Calculated properties

According to r²SCAN+rVV10, the etch step (*Si)Si(OH)3 + HF(g) → *SiH + SiF(OH)3(g) (HF breaking the last Si-Si back bond; once the site has reacted with 2 H2O) on Si(111) with one H on each top Si atom (1.15 nm² supercell) has a zero-point correction to the activation barrier (from the adsorbed state) of -0.12 eV, a zero-point correction to the transition-state energy (relative to the separated reactants) of -0.03 eV, a zero-point correction to the adsorption energy before reaction of 0.1 eV and a zero-point correction to the reaction energy (from the separated reactants to the separated products) of 0.01 eV.

According to r²SCAN+rVV10, the reaction O-H* + SiMe3(NMe2) → O-SiMe3* + HNMe2 (first ligand exchange) on α-quartz SiO2(10-10) with 7.6 vicinal silanols per nm² (1.31 nm² cell) (remark: the saddle covers only a later part of the step) has a zero-point correction to the activation barrier (from the start of the path) of 0.06 eV and a zero-point correction to the transition-state energy (relative to the separated reactants) of 0.03 eV.

At the r²SCAN+rVV10 level, the etch step (*Ge)2(*GeH)Si(OH) + HF(g) + HF(g) → (*Ge)2(*GeH)SiF + HF(g) + H2O(g) (HF replacing OH, with a second HF as the proton's relay) on Si₀.₅Ge₀.₅(100) surface with OH on the Si atom and H on the Ge atom of every dimer, on alternating sides of the dimer row (Si site with initial bond lengths Si-O 1.66 Å and Si-Ge 2.39, 2.39, 2.46 Å, breaking the 1.66 Å bond, 1.22 nm² cell) (remark: one random arrangement of the alloy) shows a zero-point correction to the activation barrier (from the adsorbed state) of -0.03 eV, a zero-point correction to the transition-state energy (relative to the separated reactants) of 0.13 eV, a zero-point correction to the co-adsorption energy of both molecules before reaction of 0.17 eV and a zero-point correction to the reaction energy (from the separated reactants to the separated products) of 0.03 eV.

According to r²SCAN+rVV10, the reaction Sn (adatom) + Ga (top layer) → Sn (top layer) + Ga (adatom) (an adatom's exchange into the top layer) on clean GaAs(110) surface (1.35 nm² supercell) has a zero-point correction to the activation barrier of -0.02 eV and a zero-point correction to the reaction energy of -0.01 eV.

At the r²SCAN+rVV10 level, the reaction F* + H* → HF(g) (recombinative desorption) at an atom of a step's edge and a top atom bonded to it (C-F and Si-H) on otherwise H-covered 4H-SiC(0001) with bilayer steps (2.62 nm² cell) shows a zero-point correction to the activation barrier of -0.13 eV and a zero-point correction to the reaction energy (to the separated products) of -0.05 eV.

At the r²SCAN+rVV10 level, the reaction O-H* + GaMe3 → O-GaMe2* + CH4 (first ligand exchange) on hydroxylated monoclinic HfO2(001), with 7.6 bridging OH per nm² (cell area 1.06 nm²) shows a zero-point correction to the activation barrier (from the adsorbed state) of -0.11 eV, a zero-point correction to the transition-state energy (relative to the separated reactants) of -0.04 eV, a zero-point correction to the adsorption energy before reaction of 0.06 eV and a zero-point correction to the reaction energy (from the separated reactants to the separated products) of 0.03 eV.